Relaxed structures from a DFT study of Be on Ga's site next to Fe on Ga's site in Ga2O3 (C2/m)

They can include metastable forms and reference structures, such as a clean host or a free molecule. Learned potentials proposed many of the starting structures, and made any amorphous part.

A periodic cell (BeFeGa134O204, charge +1, net moment 3 μB), relaxed in r2SCAN:
340
Lattice="-8.901 -7.5993 11.2827 -7.5146 13.6787 5.6413 -10.8701 -12.1589 -5.6413" pbc="T T T"
O -11.17 -10.635 -4.266
Ga -10.174 -9.118 -3.976
O -7.281 -7.607 -3.434
O -9.698 -9.117 -2.206
O -9.697 -6.081 -2.203
Ga -12.968 -12.154 -1.656
Ga -12.962 -9.117 -1.657
Ga -12.955 -6.078 -1.661
Ga -6.825 -4.569 -1.656
Ga -12.956 -3.037 -1.66
O -11.966 -10.636 -1.375
O -11.963 -7.598 -1.374
O -5.825 -6.089 -1.379
O -11.961 -4.557 -1.372
O -5.837 -3.043 -1.372
Ga -16.198 -3.059 -1.051
Ga -10.05 -7.601 -1.045
Ga -10.049 -4.567 -1.045
Ga -3.926 -3.045 -1.046
O -14.306 -12.154 -0.357
O -14.305 -9.115 -0.36
O -8.159 -7.598 -0.357
O -14.31 -6.093 -0.375
O -8.163 -4.553 -0.353
O -14.302 -3.05 -0.366
O -8.166 -1.5 -0.369
O -14.298 -0.006 -0.361
O -16.367 -7.61 0.347
O -16.365 -4.575 0.347
O -16.344 -10.641 0.374
O -10.213 -9.116 0.358
O -10.216 -6.073 0.362
O -10.214 -3.02 0.363
O -16.355 -1.527 0.356
O -4.105 -1.509 0.364
O -10.193 0.052 0.371
O -16.353 1.515 0.36
Ga -14.462 -13.667 1.037
Ga -14.453 -10.641 1.045
Ga -14.46 -7.607 1.036
Ga -14.466 -4.567 1.037
Ga -14.466 -1.524 1.044
Ga -8.322 -0.03 1.008
Ga -14.465 1.517 1.046
Fe -8.335 3.01 1.031
Ga -8.329 -6.072 1.055
Ga -8.337 -3.037 1.065
Ga -2.21 -1.516 1.053
Ga -2.211 1.524 1.059
O -6.492 3.034 1.332
O -12.545 -10.634 1.375
O -12.549 -7.598 1.373
O -6.417 -6.072 1.371
O -12.552 -4.561 1.367
O -18.683 -3.034 1.376
O -6.429 -3.029 1.368
O -12.545 -1.519 1.361
O -18.685 0.004 1.375
O -6.451 0.017 1.377
O -12.536 1.522 1.355
Ga -17.666 -10.641 1.696
Ga -11.551 -9.114 1.66
Ga -17.679 -7.593 1.677
Ga -11.557 -6.079 1.663
Ga -17.689 -4.553 1.665
Ga -5.431 -4.55 1.663
Ga -11.56 -3.043 1.664
Ga -17.69 -1.514 1.662
Ga -5.441 -1.512 1.663
Ga -11.561 -0.003 1.664
Ga -17.692 1.524 1.662
Ga -5.441 1.513 1.685
Ga -11.567 3.035 1.694
O -8.621 1.718 2.085
O -14.809 -12.159 2.21
O -14.814 -9.119 2.204
O -8.675 -7.591 2.207
O -14.816 -6.084 2.196
O -8.682 -4.545 2.213
O -14.81 -3.044 2.199
O -8.676 -1.477 2.206
O -14.795 -0.001 2.205
O -2.562 0.003 2.209
O -14.792 3.034 2.208
O -2.558 3.047 2.209
O -8.617 4.414 2.151
O -17.216 -16.727 3.443
O -11.085 -9.113 3.435
O -17.211 -7.594 3.447
O -11.088 -6.075 3.436
O -17.219 -4.554 3.438
O -4.978 -4.533 3.439
O -11.083 -3.037 3.432
O -17.217 -1.515 3.433
O -5.009 -1.482 3.439
O -11.05 0.003 3.421
O -17.214 1.525 3.431
O -4.932 1.527 3.43
O -11.045 3.045 3.437
O -5.031 4.513 3.422
O -11.056 6.063 3.43
O -4.996 7.567 3.432
O -17.209 -13.687 3.45
O -17.201 -10.642 3.461
Ga -14.34 -12.161 3.981
Ga -14.342 -9.119 3.977
Ga -8.214 -7.572 3.983
Ga -14.342 -6.078 3.97
Ga -20.473 -4.556 3.98
Ga -8.213 -4.505 3.989
Ga -14.335 -3.034 3.972
Ga -20.474 -1.512 3.981
Ga -8.21 -1.395 3.989
Ga -14.318 0.011 3.979
Ga -14.322 3.027 3.985
Ga -8.202 4.395 4.014
Ga -14.338 6.07 3.983
Ga -8.225 7.536 3.975
O -7.263 5.979 4.212
O -19.476 -12.163 4.28
O -13.348 -10.64 4.268
O -19.477 -9.12 4.281
O -13.351 -7.597 4.268
O -19.481 -6.077 4.271
O -7.23 -6.043 4.267
O -13.35 -4.558 4.264
O -19.482 -3.034 4.272
O -7.244 -2.963 4.258
O -13.334 -1.517 4.258
O -19.48 0.007 4.268
O -7.291 0.169 4.27
O -13.303 1.52 4.251
O -7.271 2.86 4.296
O -13.333 4.554 4.257
O -7.242 9.074 4.258
Be -8.071 1.515 4.465
Ga -17.57 -15.206 4.602
Ga -17.565 -12.167 4.608
Ga -11.437 -10.63 4.589
Ga -17.566 -9.118 4.605
Ga -11.439 -7.594 4.593
Ga -17.57 -6.073 4.596
Ga -11.436 -4.555 4.595
Ga -17.569 -3.031 4.59
Ga -5.336 -3.014 4.597
Ga -11.423 -1.515 4.593
Ga -17.564 0.008 4.587
Ga -5.368 0.028 4.6
Ga -11.356 1.516 4.592
Ga -17.565 3.043 4.591
Ga -5.351 3.008 4.608
Ga -11.432 4.554 4.61
Ga -5.341 6.05 4.591
Ga -11.432 7.591 4.594
O -15.675 -15.207 5.287
O -15.671 -12.166 5.292
O -15.674 -9.117 5.288
O -9.552 -7.593 5.287
O -15.676 -6.073 5.283
O -21.811 -4.548 5.284
O -9.551 -4.549 5.29
O -15.673 -3.034 5.28
O -21.818 -1.505 5.279
O -9.545 -1.507 5.29
O -15.667 0.006 5.274
O -9.448 1.521 5.286
O -15.668 3.04 5.278
O -9.543 4.539 5.284
O -9.551 7.586 5.286
O -9.558 10.639 5.287
O -17.736 -16.724 6.005
O -17.73 -13.683 6.009
O -17.731 -10.642 6.01
O -11.606 -9.12 6
O -17.731 -7.595 6.005
O -11.606 -6.075 6
O -17.734 -4.553 6.002
O -5.486 -4.547 5.999
O -11.602 -3.033 5.998
O -17.727 -1.514 5.996
O -5.493 -1.503 5.998
O -11.584 0.015 5.988
O -17.727 1.524 5.994
O -11.585 3.027 5.994
O -11.6 6.072 5.998
O -11.608 9.119 6
Ga -15.841 -13.684 6.693
Ga -21.979 -12.158 6.692
Ga -15.84 -10.644 6.691
Ga -21.978 -9.117 6.689
Ga -9.72 -9.119 6.692
Ga -15.84 -7.598 6.681
Ga -21.978 -6.074 6.683
Ga -9.718 -6.078 6.692
Ga -15.839 -4.552 6.674
Ga -21.979 -3.028 6.681
Ga -9.713 -3.035 6.691
Ga -15.835 -1.51 6.676
Ga -9.694 0.01 6.682
Ga -15.835 1.529 6.68
Ga -9.696 3.019 6.687
Ga -15.837 4.566 6.689
Ga -9.712 6.076 6.693
Ga -9.722 9.122 6.692
O -20.066 -15.196 7.02
O -20.069 -12.161 7.024
O -13.93 -10.641 7.02
O -20.064 -9.117 7.032
O -13.935 -7.595 7.028
O -20.064 -6.077 7.031
O -7.809 -6.084 7.023
O -13.934 -4.554 7.026
O -20.064 -3.031 7.027
O -7.806 -3.044 7.027
O -13.926 -1.51 7.016
O -20.061 0.005 7.022
O -7.789 -0.001 7.044
O -13.925 1.525 7.01
O -7.789 3.038 7.046
O -13.922 4.562 7.009
O -7.802 6.082 7.008
Ga -19.07 -13.679 7.308
Ga -12.939 -12.161 7.306
Ga -19.073 -10.643 7.303
Ga -12.941 -9.117 7.305
Ga -19.069 -7.598 7.3
Ga -12.938 -6.075 7.303
Ga -19.074 -4.553 7.299
Ga -6.816 -4.565 7.311
Ga -12.935 -3.033 7.3
Ga -19.064 -1.512 7.295
Ga -6.81 -1.528 7.321
Ga -12.924 0.01 7.291
Ga -19.065 1.526 7.295
Ga -12.927 3.042 7.297
Ga -12.94 6.086 7.304
O -16.195 -9.117 7.844
O -22.326 -7.594 7.848
O -16.202 -6.071 7.845
O -22.326 -4.553 7.843
O -16.199 -3.034 7.844
O -22.326 -1.513 7.845
O -10.066 -1.514 7.848
O -16.194 0.006 7.836
O -16.191 3.046 7.844
O -10.058 4.553 7.843
O -10.07 7.6 7.848
O -22.339 -13.679 7.85
O -16.187 -12.164 7.852
O -22.331 -10.637 7.851
O -10.077 -7.602 7.85
O -10.075 -4.559 7.851
O -10.067 1.516 7.857
O -10.081 10.644 7.85
O -18.598 -10.644 9.077
O -12.489 -9.117 9.084
O -18.588 -7.596 9.082
O -24.736 -6.09 9.08
O -12.49 -6.08 9.084
O -18.62 -4.556 9.09
O -12.48 -3.032 9.079
O -18.586 -1.518 9.077
O -12.482 0.008 9.074
O -18.597 1.527 9.071
O -12.474 3.051 9.076
O -12.478 6.096 9.079
Ga -15.722 -9.123 9.61
Ga -21.866 -7.597 9.62
Ga -9.61 -7.611 9.624
Ga -15.698 -6.059 9.598
Ga -21.874 -4.555 9.615
Ga -9.6 -4.565 9.622
Ga -15.714 -3.037 9.605
Ga -21.863 -1.52 9.618
Ga -9.601 -1.522 9.621
Ga -15.721 0.015 9.603
Ga -9.597 1.517 9.627
Ga -15.729 3.057 9.618
Ga -9.6 4.558 9.619
O -20.86 -9.111 9.912
O -14.754 -7.591 9.929
O -20.868 -6.071 9.918
O -8.616 -6.09 9.911
O -14.725 -4.547 9.92
O -20.863 -3.044 9.918
O -8.61 -3.044 9.915
O -14.746 -1.515 9.917
O -20.858 -0.007 9.912
O -14.738 1.533 9.908
O -14.74 4.579 9.908
Ga -18.954 -9.135 10.223
Ga -25.094 -7.611 10.234
Ga -12.831 -7.599 10.242
Ga -18.973 -6.089 10.207
Ga -25.091 -4.569 10.238
Ga -12.812 -4.555 10.234
Ga -18.962 -3.021 10.214
Ga -12.824 -1.509 10.228
Ga -18.953 0.017 10.22
Ga -12.826 1.531 10.23
Ga -12.829 4.571 10.233
Ga -12.836 7.617 10.235
O -10.95 -7.593 10.929
O -17.056 -5.999 10.932
O -23.197 -4.565 10.925
O -10.943 -4.559 10.927
O -17.056 -3.102 10.944
O -10.944 -1.523 10.926
O -17.065 -0.014 10.908
O -10.94 1.52 10.929
O -17.067 3.038 10.925
O -10.937 4.565 10.926
O -13.008 -3.048 11.645
O -13 -0.004 11.64
O -19.116 1.506 11.639
O -12.996 3.042 11.641
O -12.996 6.086 11.641
O -13.018 -6.065 11.657
O -19.053 -4.552 11.694
O -19.098 -1.56 11.651
Ga -23.362 -3.046 12.331
Ga -11.103 -3.037 12.336
Ga -17.222 -1.5 12.282
Ga -17.238 1.522 12.334
O -21.435 -3.049 12.644
O -15.342 -1.53 12.644
O -21.438 -0.008 12.655
O -15.331 1.512 12.653
O -15.326 4.555 12.66
Ga -14.341 -3.036 12.929
Ga -20.455 -1.525 12.949
Ga -14.337 -0.004 12.938
Ga -14.335 3.034 12.942
Ga -14.332 6.074 12.946
O -17.586 -0.035 13.477
O -17.591 3.031 13.491
O -19.983 1.513 14.719
O -13.878 3.022 14.718
Ga -17.121 3.012 15.266
O -16.136 4.542 15.551

A periodic cell (BeFeGa134O204, net moment 4 μB), relaxed in r2SCAN:
340
Lattice="-8.901 -7.5993 11.2827 -7.5146 13.6787 5.6413 -10.8701 -12.1589 -5.6413" pbc="T T T"
O -11.165 -10.638 -4.265
Ga -10.174 -9.118 -3.975
O -7.294 -7.602 -3.435
O -9.702 -9.118 -2.204
O -9.703 -6.079 -2.203
Ga -12.968 -12.156 -1.655
Ga -12.968 -9.119 -1.658
Ga -12.959 -6.08 -1.663
Ga -6.83 -4.565 -1.659
Ga -12.963 -3.041 -1.666
O -11.967 -10.637 -1.373
O -11.966 -7.6 -1.374
O -5.834 -6.084 -1.376
O -11.966 -4.559 -1.375
O -5.833 -3.045 -1.377
Ga -10.054 -7.599 -1.045
Ga -10.053 -4.559 -1.046
Ga -16.191 -3.054 -1.047
Ga -3.924 -3.044 -1.045
O -14.301 -12.159 -0.352
O -14.3 -9.117 -0.353
O -8.164 -7.597 -0.358
O -14.302 -6.087 -0.365
O -8.167 -4.553 -0.357
O -14.3 -3.048 -0.362
O -8.166 -1.513 -0.372
O -14.301 -0.006 -0.361
O -16.341 -10.639 0.377
O -10.215 -9.118 0.36
O -16.358 -7.609 0.359
O -10.219 -6.073 0.362
O -16.357 -4.569 0.358
O -10.22 -3.025 0.36
O -16.354 -1.527 0.36
O -4.094 -1.518 0.362
O -10.215 0.021 0.356
O -16.354 1.516 0.36
Ga -14.461 -13.666 1.036
Ga -14.453 -10.641 1.045
Ga -14.46 -7.609 1.039
Ga -14.464 -4.566 1.043
Ga -14.466 -1.523 1.047
Ga -8.316 0.015 1
Ga -14.468 1.516 1.049
Ga -8.332 -6.065 1.051
Ga -8.336 -3.016 1.056
Ga -2.204 -1.521 1.052
Ga -2.205 1.52 1.054
Fe -8.329 3.01 1.056
O -12.542 -10.641 1.381
O -12.547 -7.601 1.376
O -6.421 -6.07 1.372
O -12.551 -4.561 1.372
O -18.681 -3.038 1.382
O -6.425 -3.026 1.365
O -12.553 -1.522 1.367
O -18.679 -0.001 1.379
O -6.426 0.02 1.365
O -12.554 1.515 1.362
O -6.413 3.036 1.357
Ga -17.672 -10.637 1.684
Ga -11.552 -9.119 1.664
Ga -17.68 -7.593 1.675
Ga -11.558 -6.08 1.664
Ga -17.687 -4.556 1.669
Ga -5.434 -4.547 1.66
Ga -11.561 -3.041 1.662
Ga -17.686 -1.519 1.668
Ga -5.437 -1.506 1.658
Ga -11.562 -0.003 1.653
Ga -17.689 1.52 1.666
Ga -5.42 1.52 1.688
Ga -11.57 3.035 1.66
O -8.626 1.687 2.104
O -14.807 -12.159 2.211
O -14.808 -9.122 2.209
O -8.676 -7.588 2.204
O -14.811 -6.085 2.201
O -8.68 -4.534 2.206
O -14.812 -3.044 2.205
O -8.668 -1.46 2.194
O -14.81 -0.003 2.208
O -2.552 -0.002 2.209
O -14.806 3.036 2.209
O -2.553 3.045 2.205
O -8.67 4.528 2.218
O -17.218 -16.722 3.44
O -17.212 -13.682 3.446
O -11.084 -9.119 3.438
O -17.209 -7.595 3.446
O -11.086 -6.076 3.436
O -17.216 -4.555 3.441
O -4.982 -4.531 3.436
O -11.084 -3.036 3.431
O -17.218 -1.518 3.441
O -5.004 -1.48 3.438
O -11.062 0 3.414
O -17.217 1.522 3.438
O -4.911 1.525 3.441
O -11.079 3.049 3.42
O -4.997 4.532 3.44
O -11.083 6.076 3.436
O -4.978 7.579 3.437
O -17.205 -10.639 3.454
Ga -14.337 -12.162 3.983
Ga -14.338 -9.121 3.98
Ga -8.213 -7.57 3.979
Ga -14.34 -6.079 3.974
Ga -20.473 -4.558 3.979
Ga -8.212 -4.496 3.982
Ga -14.338 -3.035 3.978
Ga -20.473 -1.515 3.983
Ga -8.207 -1.379 3.974
Ga -14.324 0.01 3.981
Ga -14.324 3.028 3.982
Ga -8.2 4.435 4.004
Ga -14.343 6.074 3.981
Ga -8.213 7.548 3.991
O -19.478 -12.157 4.272
O -13.345 -10.642 4.272
O -19.479 -9.119 4.274
O -13.347 -7.599 4.268
O -19.481 -6.079 4.268
O -7.233 -6.038 4.264
O -13.348 -4.558 4.264
O -19.481 -3.037 4.272
O -7.246 -2.953 4.254
O -13.339 -1.517 4.26
O -19.48 0.004 4.273
O -7.288 0.184 4.263
O -13.313 1.518 4.256
O -7.268 2.892 4.304
O -13.343 4.558 4.263
O -7.241 6.009 4.261
O -7.232 9.087 4.269
Be -8.081 1.543 4.391
Ga -17.572 -15.201 4.599
Ga -17.568 -12.161 4.602
Ga -11.434 -10.64 4.595
Ga -17.568 -9.117 4.6
Ga -11.436 -7.597 4.595
Ga -17.568 -6.076 4.597
Ga -11.436 -4.554 4.594
Ga -17.568 -3.035 4.599
Ga -5.337 -3.008 4.592
Ga -11.425 -1.511 4.588
Ga -17.565 0.004 4.598
Ga -5.37 0.035 4.596
Ga -11.357 1.523 4.572
Ga -17.567 3.042 4.595
Ga -5.357 3.016 4.601
Ga -11.433 4.555 4.595
Ga -5.33 6.058 4.597
Ga -11.438 7.594 4.597
O -15.682 -15.2 5.284
O -15.674 -12.162 5.288
O -15.674 -9.118 5.286
O -9.549 -7.593 5.284
O -15.675 -6.076 5.281
O -21.816 -4.547 5.278
O -9.549 -4.546 5.285
O -15.673 -3.036 5.287
O -21.82 -1.505 5.277
O -9.543 -1.502 5.279
O -15.67 0.003 5.281
O -9.451 1.53 5.261
O -15.671 3.039 5.28
O -9.548 4.55 5.289
O -9.551 7.59 5.29
O -9.552 10.634 5.289
O -17.739 -16.72 6.003
O -17.735 -13.678 6.005
O -17.733 -10.639 6.006
O -11.602 -9.121 6.002
O -17.735 -7.598 6.001
O -11.603 -6.076 5.999
O -17.734 -4.556 6.002
O -5.489 -4.544 5.995
O -11.602 -3.032 5.996
O -17.729 -1.519 6.007
O -5.494 -1.5 5.994
O -11.585 0.017 5.981
O -17.729 1.521 6.002
O -11.588 3.03 5.986
O -11.606 6.078 5.999
O -11.608 9.12 6.002
Ga -15.844 -13.681 6.691
Ga -21.978 -12.159 6.683
Ga -15.842 -10.642 6.69
Ga -21.981 -9.119 6.681
Ga -9.716 -9.121 6.691
Ga -15.84 -7.601 6.681
Ga -21.983 -6.074 6.68
Ga -9.716 -6.076 6.688
Ga -15.839 -4.556 6.684
Ga -21.982 -3.028 6.68
Ga -9.712 -3.029 6.684
Ga -15.836 -1.516 6.691
Ga -9.692 0.018 6.661
Ga -15.836 1.525 6.686
Ga -9.696 3.025 6.668
Ga -15.838 4.566 6.688
Ga -9.717 6.073 6.69
Ga -9.72 9.117 6.693
O -20.063 -15.196 7.017
O -20.069 -12.159 7.019
O -13.93 -10.641 7.02
O -20.072 -9.121 7.014
O -13.929 -7.599 7.019
O -20.071 -6.076 7.012
O -7.807 -6.082 7.02
O -13.929 -4.557 7.018
O -20.069 -3.032 7.018
O -7.805 -3.041 7.023
O -13.924 -1.512 7.014
O -20.059 -0.004 7.028
O -7.792 0.001 7.038
O -13.925 1.524 7.011
O -13.926 4.561 7.011
O -7.807 6.082 7.025
O -7.795 3.042 7.051
Ga -19.072 -13.676 7.307
Ga -12.94 -12.162 7.309
Ga -19.076 -10.639 7.302
Ga -12.937 -9.12 7.307
Ga -19.081 -7.599 7.292
Ga -12.936 -6.078 7.304
Ga -19.079 -4.555 7.296
Ga -6.816 -4.562 7.308
Ga -12.935 -3.035 7.301
Ga -19.064 -1.521 7.313
Ga -6.811 -1.524 7.315
Ga -12.922 0.008 7.287
Ga -19.065 1.517 7.307
Ga -12.925 3.041 7.29
Ga -12.944 6.087 7.301
O -22.333 -13.679 7.846
O -16.194 -12.161 7.849
O -22.334 -10.64 7.843
O -16.194 -9.119 7.843
O -22.334 -7.598 7.839
O -10.069 -7.601 7.847
O -16.192 -6.079 7.836
O -22.336 -4.552 7.838
O -10.069 -4.555 7.845
O -22.334 -1.51 7.84
O -10.064 -1.508 7.837
O -16.193 0.003 7.847
O -10.068 1.52 7.842
O -16.192 3.045 7.845
O -10.069 4.552 7.842
O -10.074 7.598 7.849
O -16.192 -3.041 7.855
O -10.075 10.64 7.852
O -18.608 -10.64 9.075
O -24.741 -9.132 9.078
O -12.47 -9.123 9.081
O -18.618 -7.605 9.066
O -24.736 -6.086 9.079
O -12.472 -6.082 9.079
O -18.612 -4.557 9.071
O -12.476 -3.039 9.078
O -18.587 -1.537 9.092
O -12.484 0.001 9.072
O -18.596 1.513 9.082
O -12.481 3.047 9.072
O -12.486 6.096 9.076
Ga -15.724 -9.126 9.613
Ga -21.87 -7.601 9.613
Ga -9.603 -7.609 9.621
Ga -15.71 -6.088 9.6
Ga -21.874 -4.559 9.612
Ga -9.601 -4.561 9.617
Ga -15.728 -3.057 9.629
Ga -21.869 -1.517 9.614
Ga -9.602 -1.516 9.611
Ga -15.73 0 9.62
Ga -9.601 1.52 9.613
Ga -15.728 3.051 9.619
Ga -9.603 4.558 9.613
O -20.872 -9.118 9.906
O -14.729 -7.608 9.905
O -20.877 -6.079 9.896
O -8.613 -6.085 9.907
O -14.728 -4.568 9.908
O -20.877 -3.04 9.901
O -8.611 -3.039 9.908
O -14.751 -1.529 9.918
O -20.859 -0.008 9.912
O -14.742 1.524 9.909
O -14.742 4.578 9.906
Ga -18.96 -9.122 10.227
Ga -25.09 -7.608 10.236
Ga -12.821 -7.602 10.24
Ga -18.967 -6.084 10.212
Ga -25.089 -4.565 10.237
Ga -12.818 -4.562 10.237
Ga -18.976 -3.051 10.24
Ga -12.829 -1.518 10.23
Ga -18.949 -0.005 10.24
Ga -12.83 1.524 10.226
Ga -12.832 4.569 10.228
Ga -12.838 7.62 10.231
O -10.937 -7.602 10.928
O -17.068 -6.099 10.876
O -23.201 -4.563 10.924
O -10.936 -4.559 10.925
O -10.939 -1.518 10.92
O -17.065 -0.02 10.931
O -10.942 1.52 10.918
O -17.064 3.037 10.926
O -10.943 4.565 10.918
O -17.061 -3.118 10.972
O -12.993 -6.08 11.648
O -19.136 -4.566 11.626
O -12.993 -3.039 11.64
O -12.999 -0.004 11.637
O -19.116 1.509 11.646
O -12.998 3.041 11.635
O -13 6.087 11.636
O -19.11 -1.545 11.652
Ga -23.366 -3.043 12.332
Ga -11.101 -3.038 12.328
Ga -17.232 1.514 12.337
Ga -17.235 -1.524 12.354
O -21.452 -3.041 12.648
O -15.328 -1.529 12.657
O -21.446 -0.003 12.657
O -15.324 1.513 12.658
O -15.322 4.555 12.659
Ga -14.322 -3.039 12.943
Ga -20.461 -1.525 12.95
Ga -14.332 -0.006 12.944
Ga -14.33 3.034 12.944
Ga -14.33 6.076 12.946
O -17.583 -0.012 13.498
O -17.583 3.032 13.491
O -19.986 1.515 14.722
Ga -17.117 3.016 15.266
O -16.129 4.545 15.55
